Computed values

crystal  case  theory  remark  change in adsorption energy from the clean surface (positive if weaker) [eV]
HCOOH on the (0001) face of ruthenium precovered by 1,3-cyclohexadiene at 1.9 per nm²  1.59 nm² cell, chd: 1,3-cyclohexadiene  rev-vdW-DF2  this method missed its lab check on clean surfaces; the clean surface's cell may differ in width  0.06